First-principles data

| Crystal | Space group | Case | Method | Remark | Result |
|---|---|---|---|---|---|
| initially clean rutile TiO2(110) with 1.7 O atoms per nm² each replaced by 2 Br atoms | - | removal of one surface atom as TiBr4(g), periodic surface cell, 1.15 nm² in area | RPBE//r2SCAN+rVV10 | not checked against measurements; a rebuilt layer, which a real surface needn't reach; an upper bound; sensitive to the slab's thickness | E_removal (easiest site found, any ligands from the surface) 0.62 eV |
| Cu (copper) | Fm-3m | under uniaxial tension along [110], all other stress components relaxed | r2SCAN | - | smallest Christoffel matrix eigenvalue ρv² over all directions at 6.2% tensile strain 8.1 GPa |
| W(110) (clean surface) | - | bis(cyclopentadienyl)dihydridomolybdenum adsorbed on a full inhibitor layer of acetylacetone (enol) (bound by Hacac → C5H7O2* + ½ H2; 2.7 per nm²), less one molecule per cell,, 1.48 nm² of surface per supercell | r2SCAN+rVV10 | not checked against measurements | adsorption energy for molecular (undissociated) adsorption, negative if favourable -2.69 eV |
| gaseous Al(SMe)3 | - | - | PBE0-D3(BJ) | - | Al-S bond length (central atom to ligand) 2.173 Å; IAO charge on the central Al 0.71 e; net Bader charge on the Al center 2.25 e |